Calculated properties

hybrid DFT (HSE06) run on H interstitial in the interfacial region of Al2O3 on As-terminated (001) GaAs, in GaAs, 1.0 Å from interface 2 (lower As-terminated GaAs(001) face/Al2O3), bonded to 1 As for q = +1 and 1 As for q = -1 (remark: one site in one model; a metastable level; this method missed its lab check; includes rebonding) finished: vertical transition level relative to the valence band maximum of GaAs, q = 0 → -1 = 1.29 eV, Franck-Condon relaxation energy in charge state -1 after the vertical transition from 0 = 0.68 eV, total mass-weighted displacement, 0/-1 = 10.6 amu^½ Å